DFT results

- amorphous SiO2 bearing 4.1 OH groups per square nanometer, surface O atom (bonded to Si, and to Hf of the adsorbate; 0.7 Å below the adsorbate-free surface's top heavy atom; one of 2 alike) beside the adsorbed product of the step O-H* + O-Hf(MeCp)2(OMe)* → (O)2Hf(MeCp)2* + MeOH (earlier: Hf(MeCp)2Me(OMe) binds at O-H and loses Me as CH4), adsorption density 0.69 nm⁻²: r2SCAN+rVV10 (remark: one small patch, and a learned potential made the glass; the surface is metastable, as it has a lower form; the product may have lower forms) bond length O-Si 1.60 Å, bond length O-Hf (to the adsorbate) 2.01 Å